First-principles data

DFT (PBEsol) gives tetragonal Fe2CoNi in #123 (-1.5% biaxial strain in the (110) plane) a magnetic moment of 1.9 μB/atom.